Calculated properties

Cd$_5$HgSSe$_5$ (R3), Se-site Sb (SbSe) (site 2 of 3), 1 of 20 replaced
functional: r²SCAN
total spin moment per cell: 1 μB
maximum atom-resolved spin moment: 0.312 μB